First-principles data

BiSb5Te9, sheet | PBE+D3 | ionization potential (IP): 5.08 eV
tetragonal tungsten rhenium oxide WRe₂O₉ (P4/mmm) | WC | density of states N(E) averaged over approximately EF ± 0.4 eV: 0.158 states/eV per atom
tetragonal lutetium palladium phosphide LuPd₄P₂ (P4₂/mnm) | SevenNet-l3i5 (machine-learned potential) | Hill shear modulus: 23.35 GPa | VRH Young's modulus: 66.02 GPa | c11: 164.7 GPa | c12: 127.6 GPa | c13: 110.0 GPa | c33: 141.0 GPa
orthorhombic ordered Mg₀.₆₂₅Cd₀.₃₇₅Se (P222) | WC | CBM effective mass: 0.15 m_e
24R-zinc sulfide (R3m), (112̄0) biaxial strain, ε = +3% | PBE | calculated VBM–CBM gap: 1.68 eV [measured: unstrained ZnS (phase not stated): band gap 3.6 eV (300 K)]
monoclinic gallium yttrium nitride GaY₅N₆ (Cm) | PET-MAD-S 1.6 (machine-learned potential) | bulk modulus B: 122 GPa
rhombohedral ordered CdS₀.₂Se₀.₈ (R3m), (001) biaxial strain, ε = +3% | rSCAN | calculated VBM–CBM gap: 0.87 eV
monoclinic ordered KCl₀.₅Br₀.₅ (C2/m), under +2.25% shear between [100] and [010] | PBEsol | nearest-neighbor distance averaged over all atoms: 3.146 Å | minimum distance from K to its nearest neighbors: 3.107 Å | maximum first-shell bond length around potassium: 3.290 Å